DFT results

Calculations on an isolated system of one neutral strontium atom and one neutral barium atom (lowest electronic state found, relative to the separate atoms) with scalar-relativistic LDA (remark: not checked against measurements) yield an interaction energy (2.4 Å apart) of 2.512 eV, an interaction energy (2.6 Å apart) of 1.449 eV, an interaction energy (2.8 Å apart) of 0.895 eV, an interaction energy (3 Å apart) of 0.599 eV, an interaction energy (3.25 Å apart) of 0.454 eV and an interaction energy (3.5 Å apart) of 0.217 eV. Calculations on an isolated pair of neutral N and I atoms (lowest electronic state found, relative to the separate atoms) with scalar-relativistic ωB97M-V (remark: not checked against measurements) yield an interaction energy (0.5 Å apart) of 780.6 eV, an interaction energy (0.6 Å apart) of 444.7 eV, an interaction energy (0.7 Å apart) of 267.2 eV, an interaction energy (0.8 Å apart) of 169.3 eV, an interaction energy (0.9 Å apart) of 110.5 eV and an interaction energy (1 Å apart) of 69.74 eV. Calculations on an isolated system of one neutral silicon atom and one neutral silver atom (lowest electronic state found, relative to the separate atoms) with scalar-relativistic PBE0 (remark: not checked against measurements) yield an interaction energy (0.5 Å apart) of 1226.3 eV, an interaction energy (0.6 Å apart) of 702.8 eV, an interaction energy (0.7 Å apart) of 430.0 eV, an interaction energy (0.8 Å apart) of 271.8 eV, an interaction energy (0.9 Å apart) of 166.7 eV and an interaction energy (1 Å apart) of 101.8 eV. Calculations on an isolated pair of neutral P and Co atoms (lowest electronic state found, relative to the separate atoms) with scalar-relativistic PBE0 (remark: not checked against measurements) yield an interaction energy (1.1 Å apart) of 32.74 eV, an interaction energy (1.2 Å apart) of 20.08 eV, an interaction energy (1.3 Å apart) of 11.84 eV, an interaction energy (1.4 Å apart) of 6.523 eV, an interaction energy (1.5 Å apart) of 3.136 eV and an interaction energy (1.6 Å apart) of 0.868 eV. With scalar-relativistic r²SCAN, we obtain for an isolated system of two neutral niobium atoms (lowest electronic state found, relative to the separate atoms) (remark: not checked against measurements) an interaction energy (0.7 Å apart) of 822.2 eV, an interaction energy (0.8 Å apart) of 503.0 eV, an interaction energy (0.9 Å apart) of 304.4 eV, an interaction energy (1 Å apart) of 182.6 eV, an interaction energy (1.1 Å apart) of 109.2 eV and an interaction energy (1.2 Å apart) of 64.62 eV. With scalar-relativistic Hartree-Fock, we obtain for an isolated system of one neutral nitrogen atom and one neutral antimony atom (lowest electronic state found, relative to the separate atoms) (remark: not checked against measurements) an interaction energy (0.45 Å apart) of 1021.3 eV, an interaction energy (0.5 Å apart) of 759.2 eV, an interaction energy (0.6 Å apart) of 431.0 eV, an interaction energy (0.7 Å apart) of 256.4 eV, an interaction energy (0.8 Å apart) of 159.4 eV and an interaction energy (0.9 Å apart) of 103.0 eV. Calculations on an isolated system of one neutral germanium atom and one neutral xenon atom (lowest electronic state found, relative to the separate atoms) with scalar-relativistic ωB97M-V (remark: not checked against measurements) yield an interaction energy (0.7 Å apart) of 838.5 eV, an interaction energy (0.8 Å apart) of 511.4 eV, an interaction energy (0.9 Å apart) of 316.3 eV, an interaction energy (1 Å apart) of 202.2 eV, an interaction energy (1.1 Å apart) of 134.1 eV and an interaction energy (1.2 Å apart) of 91.39 eV. Calculations on an isolated system of one neutral zinc atom and one neutral yttrium atom (lowest electronic state found, relative to the separate atoms) with scalar-relativistic CCSD(T) (remark: not checked against measurements) yield an interaction energy (0.4 Å apart) of 3558.4 eV, an interaction energy (0.45 Å apart) of 2535.0 eV, an interaction energy (0.5 Å apart) of 1854.5 eV, an interaction energy (0.6 Å apart) of 1043.7 eV, an interaction energy (0.7 Å apart) of 570.0 eV and an interaction energy (0.8 Å apart) of 329.4 eV.